DFT results

Q: What does DFT (PBE) give for O6 Re1 W1 [P4/mmm, No. 123] (external pressure of 3 GPa)?
A: The DOS at EF is 0.164 states/eV per atom.

Task: estimate the DFT (PBE) result for O6 S2 Sn1 [Pa-3, No. 205].
Answer: mass density 3.479 g/cm^3, ⟨dNN⟩ 1.624 Å, cell parameter a 8.104 Å and average of the 3 shortest interatomic distances from the S site 1.567 Å

Q: What does hybrid DFT (HSE06) give for a 2D form of S1 Se3 Si1 Sn1?
A: The theoretical electronic band gap is 0.91 eV.

Q: What does SevenNet-l3i5 (machine-learned potential) give for Co1 Ga1 Hf1 [P-62m, No. 189] (-3% isotropic strain within the (10-10) plane)?
A: The volume per atom is 15.1 Å^3/atom.

Task: estimate the GFN1-xTB (tight binding) result for wurtzite BeTe [P6_3mc, No. 186] (under uniaxial strain of +1.5% in the [11-20] direction).
Answer: volume per atom 21.6 Å^3/atom

Task: estimate the revPBE result for hexagonal WSi2.
Answer: frequency of the lowest Γ-point optical mode (negative values denote imaginary frequencies) 151.3 cm⁻¹

Q: What does DFT (PBEsol) give for Fe1 Ge1 Sc1 [P-62m, No. 189] (ferromagnetic)?
A: The total magnetic moment per atom is 0.61 Bohr magnetons per atom.

Q: What does DFT (PBE) give for a 2D form of Nb1 Re1 S6 W1?
A: The cell parameter a is 3.206 Å, the cell parameter along the b axis is 16.65 Å, the ⟨dNN⟩ is 2.413 Å and the separation of the outermost nuclei along the surface normal is 3.208 Å.

Q: What does DFT (PBE) give for a sheet of SnZnTe2?
A: The harmonic average of the effective mass of holes over crystal directions is 0.186 mₑ.

Q: What does MS2 give for NiCo2Se4 [Fd-3m] (on the lattice of NiCo2S4)?
A: The theoretical electronic band gap is 0.00 eV.

Task: estimate the GW (G0W0 from PBE) result for Ca1 O6 Sr1 Zr2 [Imm2, No. 44].
Answer: theoretical electronic band gap 5.33 eV

Task: estimate the DFT (PBE) result for anatase (TiO2) (biaxially strained by +2% in the (001) plane, cell otherwise fixed).
Answer: strain energy 13.02 meV/atom and mean in-plane normal stress in the tension-positive convention 8.395 GPa

Q: What does AM05 give for Co3 Mn1 Pd2 Pt2 [Pmmm, No. 47]?
A: The theoretical electronic band gap is 0.00 eV.

Task: estimate the rev-vdW-DF2 result for Mo1 S4 W1 [P-6m2, No. 187].
Answer: cell parameter a 3.168 Å, lattice constant c 12.36 Å, mass density 6.304 g/cm^3, ⟨dNN⟩ 2.413 Å, shortest W–neighbor distance in the first coordination shell 2.416 Å and longest W–neighbour distance in the first coordination sphere 2.416 Å

Task: estimate the DFT (PBE) result for Cd1 Se5 Zn4 [I-4m2, No. 119] (-2.4% isotropic strain within the (001) plane).
Answer: perpendicular strain ε⊥ along the (001) normal 2.794 %

Q: What does DFT (PBE) give for Mo3 Te8 V1 [P-6m2, No. 187] (+3% isotropic strain within the (0001) plane)?
A: The total magnetic moment per atom is 0.07 Bohr magnetons per atom.